DFT results

Compound; Symmetry; Case; Theory; Q_Bader(Os), site nearest the fault plane [e]; Nearest-neighbour distance of Os at the site closest to the fault plane [Å]; Bader charge of Os far from the fault [e]; Os nearest-neighbour distance far from the fault plane [Å]; V_rel (far from the fault) [Å3]
Au; Fm-3m; Os on Au's site at the intrinsic stacking fault on (111); r²SCAN; 0.31; 2.87; 0.31; 2.866; -3.5